Simulation summary

At the GGA-PBEsol level, the (312) surface of Nb6SnBi in Pm-3 shows a surface formation energy of 2.15 J/m^2.

According to r²SCAN, the (11-20) face of potassium lanthanum titanium oxide KLa<sub>5</sub>Ti<sub>5</sub>O<sub>18</sub> in R3, No. 146 has a surface formation energy of 1.21 J/m^2.

According to GGA-PBEsol, the (11-21) surface of ScCuCd in P-62m (another cut) has a surface formation energy of 1.34 J/m^2.

At the r²SCAN level, the (21-30) surface of CaTa4O11 in P6322 shows a surface formation energy of 1.26 J/m^2.

At the r²SCAN level, the (210) face of zirconium copper germanide ZrCuGe in Pnma, No. 62 shows a surface formation energy of 1.59 J/m^2.

At the r²SCAN level, the (01-16) face of strontium lanthanum titanium oxide SrLa<sub>4</sub>Ti<sub>4</sub>O<sub>15</sub> in P-3c1, No. 165 shows a surface formation energy of 1.15 J/m^2.

At the r²SCAN level, the (001) face of tungsten nickel boride WNiB<sub>2</sub> in Pmma, No. 51 (spin polarization neglected) shows a surface formation energy of 2.02 J/m^2.

According to r2SCAN+rVV10, the rocksalt lanthanum mononitride (210) surface has a surface formation energy of 1.07 J/m^2.

According to r²SCAN, the (102) surface of CaPd2Si2 in I4/mmm has a surface formation energy of 1.18 J/m^2.

According to r2SCAN+rVV10, the rocksalt stannous telluride (210) surface in Fm-3m, No. 225 has a surface formation energy of 0.39 J/m^2.

At the GGA-PBEsol level, the Nb<sub>12</sub>AlSiSb<sub>2</sub> (311) surface in Fm-3, No. 202 shows a surface formation energy of 2.27 J/m^2.

At the r²SCAN level, the (211) surface of zinc-blende BP in F-43m (remark: may be polar) shows a surface formation energy of 2.45 J/m^2.

At the r²SCAN level, the (10-14) face of yttrium tin phosphide YSnP<sub>2</sub> in R-3m, No. 166 shows a surface formation energy of 0.52 J/m^2.

According to r²SCAN, the (201) surface of MgH2 in Pa-3 has a surface formation energy of 0.58 J/m^2.

At the r²SCAN level, the V<sub>3</sub>CAs (130) surface in Cmcm, No. 63 shows a surface formation energy of 1.35 J/m^2.

According to r²SCAN, the hexagonal lanthanum sesquioxide (01-11) surface in P-3m1, No. 164 has a surface formation energy of 0.76 J/m^2.

According to r²SCAN, the (103) surface plane of Cu2 Pr1 Si2 in #139 has a surface formation energy of 1.31 J/m^2.